Calculated properties

* clean (110) surface of In0.5Ga0.5As, Si atom (bonded to 2 N and 2 C) of intact adsorbed SiMe2(NMe2)2, θ = 0.69 nm⁻²: r²SCAN ΔSCF on r²SCAN+rVV10 geometries (remark: its lab check passed, but had no case like this; the alloy is an ordered stand-in) core-level Si 2p3/2 binding energy (from the vacuum level of the adsorbate-free surface, calibrated to one measured line) 106.21 eV
* dissociation of adsorbed SiBr3Cl into adsorbed SiBr2Cl and Br on Mo/Si-terminated tetragonal MoSi2(110): optB88-vdW//rev-vdW-DF2 (remark: not checked against measurements) reaction energy (each species adsorbed separately) -0.55 eV
* a single Co adatom on Al(111) with Zr in a quarter of its top layer: transition-state theory on r²SCAN+rVV10 (remark: not checked against measurements; the adatom is metastable, as it's lower once it enters or rearranges the surface; functionals disagree on its spin; the added element's arrangement is assumed) rate per path of hopping in the easiest direction (25 °C) 7e+07 s⁻¹, rate per path of hopping in the easiest direction (100 °C) 6.8e+08 s⁻¹, rate per path of hopping in the easiest direction (250 °C) 9.1e+09 s⁻¹, rate per path of hopping in the easiest direction (400 °C) 3.8e+10 s⁻¹
* defect complex V_O + 2 H near the heterointerface of an amorphous ZrO2 film on amorphous Al2O3, d_int = 0.1 Å (in a-Al2O3, from interface #1): HSE06 hybrid DFT (remark: one site in one model; the defect moves or rebonds away from this site; a lower structure may be missing; the passivant doesn't stay bonded at the defect; its depth differs with its charge; not checked against measurements) binding energy (positive if bound) relative to 2 free H atoms (Fermi level at the VBM of amorphous ZrO2) 10.08 eV, binding energy (positive if bound) relative to 2 free H atoms (Fermi level at mid-gap of amorphous ZrO2) 5.01 eV
* rutile GeO2 (space group P42/mnm, No. 136), vanadium substituting for germanium, net magnetization 0 μB (q = +1), 1 μB (q = 0): DD-r²SCAN mass-weighted displacement ΔQ between the charge states (+1/0) 2.01 amu^½ Å, largest displacement of an atom between the charge states (+1/0) 0.11 Å
* bare Mo(110), band of the in-plane vibration of H bonded to three Mo (the highest in wavenumber of 3 such; one mode per cell) at the reacting site after the step SiH3* → SiH2* + H* (earlier: SiH4 dissociates at its bond to H), 1.1 nm² cell: rev-vdW-DF2 (remark: such values missed their lab check in r2SCAN+rVV10; the product may have lower forms) harmonic wavenumber 888 cm-1
* gaseous ZnCl(dmp), name: chloro(3-dimethylaminopropyl)zinc: G0W0@ωB97X-D3(BJ)//ωB97X-D3(BJ) (remark: not checked against measurements) binding energy of occupied level 20 (counted from the highest, with levels of like energy grouped) 23.2 eV, binding energy of occupied level 21 (counted from the highest, with levels of like energy grouped) 23.7 eV, binding energy of occupied level 22 (counted from the highest, with levels of like energy grouped) 24.9 eV, binding energy of occupied level 23 (counted from the highest, with levels of like energy grouped) 29.5 eV
* second transition state in the aqueous cleavage of the Si-C bond of Si(OSiH3)(OH)2-CH3 (a cluster model of a low-k organosilicate) by OH⁻ with N(CH3)4⁺, 3 further explicit waters, etchant at 1 mol/L, its parts already together, associative path; at this point: Si-C breaks and H transfer: ωB97M-V/SMD//B3LYP-D4 Si-C Wiberg bond order (bond to the leaving group) 0.20, intrinsic atomic orbital charge on the central Si 1.87 e, intrinsic atomic orbital charge on the leaving C -1.04 e
* (V_S + 2H) defect near the interface of amorphous Al2O3 with a MoS2 monolayer, located in the single layer of MoS2, 1.5 Å off interface #1: HSE06+D3(BJ) (remark: one site in one model; this method missed its lab check) transition level above valence band of monolayer MoS2 (+2/+1) 0.71 eV, transition level above valence band of monolayer MoS2 (+1/0) 1.18 eV
* zincblende GaAs (space group F-43m, No. 216), Ir_i, charge -1, atom: As with 3 Ga at 2.43 Å, 2.2 Å from the defect: r2SCAN meta-GGA Bader charge of As (ground state) -0.60 e, change in the Bader charge of As (from the perfect crystal) 0.07 e
* layered hexagonal GaN alloyed with Zn and Zr (16.7% and 16.7% of the cation sublattice, respectively), flat layers imposed, in-plane lattice fixed to that of wurtzite (0001) at -2% biaxial strain, one Ga32Zn8Zr8N48 special quasirandom structure: r²SCAN+rVV10 effective coordination number of Ga 3.1, mean bond length of Ga 1.840 Å, effective coordination number of Zn 3.0, mean bond length of Zn 1.890 Å, effective coordination number of Zr 3.9, mean bond length of Zr 2.036 Å
* diffusion of the interstitial C along the coincidence interface of RuAl(110) with Si-terminated 3C-SiC(111), 13:20 lattice match, 16.1° rotation, strains of 0.8% and -1.3% in SiC: RPBE (remark: the same calculation in r2SCAN missed its lab check; an idealized interface) segregation energy from the same defect in bulk RuAl (negative if bound) -0.10 eV
* pristine monoclinic HfO2(-111), Br atom (in Br3Si; bonded to Si) of reacted SiBr4 (split into Br3Si (on Hf and O) and Br (on Hf)), θ = 0.76 nm⁻²: HSE06 ΔSCF on r²SCAN+rVV10 geometries (remark: not checked against measurements; other products may be lower) core-level Br 3d5/2 binding-energy shift (relative to Br bonded to Si in gaseous SiBr4) -0.60 eV
* Ag atom inserted into amorphous La2Si2O7, charge state q = +1, lowest-energy site per supercell, averaged over supercells: r2SCAN meta-GGA (remark: a learned potential made the glass) Bader charge of Ag 0.58 e, net spin moment 0.0 μB
* MgZnSe2 (space group P-4m2, No. 115), Sb_Mg, atomically ordered alloy: r²SCAN+rVV10 Bader charge of the Sb atom (defect charge +3) 1.22 e, Bader charge of the Sb atom (defect charge +2) 1.08 e, Bader charge of the Sb atom (defect charge +1) 1.00 e, Bader charge of the Sb atom (defect charge 0) 0.65 e, Bader charge of the Sb atom (defect charge -1) 0.20 e
* w-AlN, nearest-neighbor N_i–Zr_Al pair, +1 charge state, S = 1/2, symmetry close to C1: PBEsol on HSE06 geometries net spin on all the Al atoms 0.08 electrons, net spin on all the N atoms 0.93 electrons, net spin on all the Zr atoms -0.01 electrons
* NbB2 (space group P6/mmm, No. 191), F bound to the B vacancy: r²SCAN+rVV10 on rescaled r²SCAN geometries (remark: not checked against measurements; the real crystal is probably full of vacancies, unlike this ideal one) log10 of the vacancies per host atom needed to trap half of the F (100 °C) -31.0, log10 of the vacancies per host atom needed to trap half of the F (400 °C) -17.6, log10 of the vacancies per host atom needed to trap half of the F (800 °C) -11.4
* CuAu-ordered GaAlAs2, Mn_i, atomically ordered alloy: HSE06 hybrid DFT (remark: a lower state may be missing; less sure for a partly filled d or f shell; this method missed its lab check) transition level above valence band (+2/+1) 1.24 eV, transition level below conduction band (+2/+1) 0.60 eV
* non-crystalline Ga2O3, O atom (bonded to 3 Ga at 1.78 to 1.92 Å), pristine structure from quench run 5: r2SCAN meta-GGA (remark: such values missed their lab check; a learned potential made the glass) quadrupole coupling C_Q of ¹⁷O 5.30 MHz, field-gradient asymmetry η 0.26
* amorphous oxide with a metal composition of In:Ga:Zn = 2:1:3, In atom (bonded to 5 O; 3.78 Å from the defect) at an O vacancy (charge +2; the missing O was bonded to 1 Ga and 3 Zn; nearest metals Zn at 2.2 Å, Ga at 2.2 Å, Zn at 2.2 Å, Zn at 2.6 Å and Ga at 3.2 Å): r2SCAN meta-GGA (remark: not checked against measurements; a learned potential made the glass; includes a lasting rearrangement of the glass; without the cell's charged background, about 0.2 eV higher per unit of positive charge; with the core hole its sign may differ) initial-state In 1s binding-energy shift (relative to its element's mean in the defect-free film) -0.04 eV, initial-state In 1s binding-energy shift (relative to the same atom without the defect) -0.04 eV
* amorphous Si2N2O with 1.7 NH2, 3.4 OH and 3.4 NH per nm², after adsorbing 3.4 HCl per nm², 1.18 nm² supercell: r²SCAN+rVV10 (remark: a rebuilt layer, which a real surface needn't reach; one patch of a glass that a learned potential made; the starting surface has a lower form) shift of the vacuum level from the unmodified surface (against the potential deep in the slab) 0.84 eV
* reaction CH2CH(CH)O* + O* → CHCH(CH)O* + OH* on the Rh(100) surface: optB88-vdW//rev-vdW-DF2 (remark: not checked against measurements) reaction energy (each species adsorbed separately) 0.11 eV
* hexagonal La2O3 (space group P-3m1, No. 164), Cr_La, net magnetization 2 μB (q = +1), 3 μB (q = 0): r2SCAN meta-GGA (remark: the host also self-traps holes; from an extrapolated curve; such barriers missed their lab check, and real ones can be far lower) classical capture barrier from the configuration-coordinate curves (hole capture at charge 0) 0.23 eV
* amorphous In-Ga-O with In:Ga = 3:1, O atom (bonded to 3 In and 1 Ga; 2.46 Å from the defect) at interstitial H (charge -1; as H on metal; nearest metals In at 1.7 Å, In at 2.0 Å, In at 3.0 Å, In at 3.3 Å and In at 3.4 Å): HSE06 on r²SCAN geometries (remark: such values missed their lab check; a learned potential made the glass; usually not the lowest form at this charge) quadrupole coupling C_Q of ¹⁷O -2.25 MHz
* periclase (MgO), nearest-neighbor N_O–B_Mg pair, charge -2, C4v symmetry, local vibrational mode: the only one, mainly a stretch of B-N: r2SCAN meta-GGA (remark: its lab check passed, but had no case like this) isotope shift of the harmonic wavenumber (¹⁵N in place of ¹⁴N at the defect's N) -25.0 cm-1, isotope shift of the harmonic wavenumber (¹⁰B in place of ¹¹B at the defect's B) 33.2 cm-1
* an As vacancy near the interface of Al2O3 on As-terminated GaAs(001), 9.4 Å into the GaAs from interface 1, the upper As-terminated (001) face of GaAs against Al2O3, at a site bonded to 4 Ga: HISS (remark: one site in one model; the defect moves or rebonds away from this site; not converged with the cell's size; the same calculation in HSE06 missed its lab check) effective correlation energy U (charge -1) 0.57 eV, effective correlation energy U (charge -2) -0.73 eV
* one HCl molecule on free-standing monolayer h-BN with a triangular 16-atom hole (ten B and six N) whose 12 rim atoms are replaced by O, at the permeation transition state, relaxed defect with two inequivalent sides, one labeled upper: r²SCAN+rVV10 harmonic wavenumber of the guest with the sheet held still (highest mode) 2802 cm-1, harmonic wavenumber of the guest with the sheet held still (2nd highest mode) 385 cm-1, harmonic wavenumber of the guest with the sheet held still (3rd highest mode) 346 cm-1
* Zr-site co-substituted SrZrO3 perovskite (1 In + 1 Ta, 8-f.u. cell), lowest-energy configuration found, relaxed to zero stress, space group P-1: r²SCAN+rVV10 (remark: not checked against measurements) mean bond length of Sr 2.672 Å, shortest bond of Sr 2.476 Å, effective coordination number of Sr 7.9, largest displacement of Sr from its ideal site 0.22 Å, mean bond length of Zr 2.094 Å, shortest bond of Zr 2.056 Å
* ZrB2 (space group P6/mmm, No. 191), F_i, 1 bar F2 atmosphere, in the absence of compound formation: RPBE on rescaled r²SCAN geometries (remark: not checked against measurements) log10 of the solubility in F atoms per host atom (100 °C) -49.4, log10 of the solubility in F atoms per host atom (400 °C) -29.6, log10 of the solubility in F atoms per host atom (800 °C) -20.3
* HfN (space group Fm-3m, No. 225), vacancy-assisted osmium migration, occupying the Hf lattice site, associated with a missing Hf atom: PBEsol on r²SCAN geometries (remark: not checked against measurements) solute-vacancy binding energy (positive if they attract) 0.49 eV
* amorphous oxide with a metal composition of In:Ga:Zn = 2:1:2, O atom (bonded to 2 In and 1 Zn at 1.93 to 2.11 Å), pristine structure from quench run 6: r2SCAN meta-GGA (remark: such values missed their lab check; a learned potential made the glass) quadrupole coupling C_Q of ¹⁷O 6.02 MHz, field-gradient asymmetry η 0.61
* surface step TiCl4* + SiH3* → TiCl3* + SiH3Cl* at the (131) surface of C54-phase TiSi2 with mixed Si/Ti termination (axes a < b < c): harmonic transition-state theory on rev-vdW-DF2 (remark: this method missed its lab check on barriers; the saddle has no imaginary mode on a rigid slab; the barrier may be too low, as DFT didn't follow the whole path) log10 of the forward rate constant in s⁻¹ (200 °C, per site at unit coverages) -0.9, log10 of the forward rate constant in s⁻¹ (300 °C, per site at unit coverages) 1.5, log10 of the forward rate constant in s⁻¹ (400 °C, per site at unit coverages) 3.2, log10 of the backward rate constant in s⁻¹ (300 °C, per site at unit coverages) 1.6